Computed values

formula; space group; system; theory; remark; magnetization M [μB/atom]; experiment
CrNbS4; Cmmm; -; PBE; -; 0.43; -
CrNbO4; I41md; on the lattice of VNbO4; PBE; -; 0.50; -
lanthanum cobalt boride (LaCo4B4); P42/n; -; PBE; -; 0.00; -
intermetallic IrCo3; P-6m2; -; PBEsol; -; 1.25; -
intermetallic LuVIn; Fmm2; +0.75% (010) biaxial strain; PBEsol; -; 0.00; -
intermetallic IrMn; P4/mmm; [110] axis strained by +3%, remaining dimensions unchanged; PBE; doubtful; 0.62; -
intermetallic MnFe; Pm-3m; -3% axial strain in the [111] direction; PBEsol; -; 1.50; -
rhodochrosite (MnCO3); R-3c; +1% axial strain in the [11-20] direction; PBEsol; -; 0.00; -
Co2OS; R-3m; spins alternating (11-20) planes; PBEsol; -; 0.00; -
Mg3MnZn2O6; P3m1; P3m1 order with 0% unlike pairs; PBE; -; 0.41; -
AlCrO2Cl2; Pmm2; +3% axial strain in the [010] direction; rev-vdW-DF2; -; 0.50; -
CrLiAsI; P3m1; -; revPBE; -; 0.75; -
molybdenum rhenium sulfide (MoReS4); P-6m2; -; r2SCAN+rVV10; -; 0.15; -
sodium cobalt tin oxide (Na2CoSnO4); C2/m; +2% (001) biaxial strain; r2SCAN; -; 0.38; -
titanium chromium nitride (Ti2CrN3); C2/m; -; PW91; -; 0.20; -
hafnium zirconium chromium nitride (HfZrCr3N5); Imm2; using the HfZrTi3N5 cell parameters; rSCAN; -; 0.86; -
nickel manganese oxide (NiMnO3); R3; -; PBEsol+U; -; 0.40; NiMnO3 (ilmenite, R-3): saturation moment per atom = 0.14 μB (approximate, per formula unit)
Co2PCl; P-4m2; -; PBEsol; -; 0.47; -
chromium nickel selenide (CrNiSe2); P-3m1; +0.8% axial strain in the [1-100] direction; PBE; -; 0.56; -
Sn2V2S7Se; P3m1; -; LDA; -; 0.17; -
NiMnPI; P3m1; -; r2SCAN; doubtful; 0.76; -
intermetallic AlNbCo6; P4/mmm; -; PBEsol; -; 0.21; -
gadolinium cerium oxide (Gd3CeO4); Amm2; P = 10 GPa; HSEsol; -; 3.24; -
manganese molybdenum oxide (MnMoO4); Cmmm; (010) biaxial strain, ε∥ = +1%, ε⊥ = 0; LDA; -; 0.38; -
copper iron selenide (CuFeSe2); P3m1; -; PBEsol; -; 0.92; -
intermetallic Co3Cu4Ti; P3m1; -; PBE; -; 0.57; -
Mg7V; Fm-3m; -; PBE; not the ground state; 0.32; -
strontium ruthenium niobium oxide (Sr2RuNbO6); I4/m; +1.6% (001) biaxial strain; PBE; -; 0.09; -
CrSbI; P-6m2; -; r2SCAN; -; 1.12; -
HFeSe2; Cmcm; -; PBEsol; -; 0.15; -
magnesium manganese oxide (MgMn4O8); R-3m; FM state; PBE; -; 0.77; -
Co6PbSb; P4/mmm; -; PBEsol; -; 0.68; -